Computed values

PBEsol predicts that Nb3Ti3Si4 [Amm2, #38] has a mean density of states in a window of roughly ±0.2 eV centred on E_F of 0.398 states/eV per atom, a G_Hill of 114.7 GPa, a polycrystalline Young's modulus (Hill) of 283.6 GPa, a ν (Hill average) of 0.236, a longitudinal sound velocity v_l (polycrystalline) of 7.538 km/s and an aggregate shear-wave velocity V_S of 4.430 km/s.